Simulation summary

At the rev-vdW-DF2 level, P4Se2S3 (space group C2/c) shows a formation energy of -0.05 eV/atom.

According to PBEsol, NaO (space group Cmce) has a CBM effective mass of 0.94 m_0.

According to r2SCAN, cubic KTaO$_{3}$ (+0.75% [110]/[001] shear strain) has a computed VBM–CBM gap of 2.57 eV. In the lab, unstrained KTaO3 (perovskite, Pm-3m) shows a band gap of 3.5 eV (approximate).

At the r2SCAN level, RbMnBi (space group P4/nmm) (remark: not the ground state) shows a cell volume per atom of 34.9 A^3/atom.

At the PBEsol+DMFT level, Hf$_{2}$MnNi$_{3}$ (space group R-3m) shows a largest paramagnetic-state d-shell local moment at long times of 2.404 μ_B and a maximum instantaneous local moment of a d shell of 2.895 μ_B.

According to PBEsol, Ni3Si4 (space group C2/m) (+1.2% biaxial strain in the (010) plane) (remark: doubtful: the k-mesh, or the interpolation on it, may be too coarse) has a density of states within about 0.2 eV of the Fermi energy of 0.323 states/eV per atom.

At the SevenNet-0 (machine-learned potential) level, MnFeIr$_{2}$Co$_{2}$In$_{2}$ (space group I222) shows a polycrystalline shear modulus in the Voigt-Reuss-Hill approximation of 21.94 GPa, a Hill-averaged Young's modulus of 63.26 GPa, a highest Γ-point phonon frequency of the simulation cell of 228.0 cm⁻¹, a relative energy taking the P-4m2 atomic ordering with 100% unlike-species pairs as zero of 13.91 meV/atom, a VRH Poisson's ratio of 0.442 and a speed of sound (longitudinal, polycrystalline) of 4.186 km/s.

According to HSE06, RbCuMnTe2 (space group I-4m2) (+2.4% uniaxial strain along [001], other dimensions held) has a net spin moment of 1.00 μB/atom.